Calculated properties

Formula  Method  Valence band step from the substrate to the film [eV]  Conduction band step from the substrate to the film [eV]
orthorhombic Sr₃P₄(110) grown on tetragonal BaTiO₃(100)  r²SCAN+rVV10 with HSE06 band edges  2.80  1.02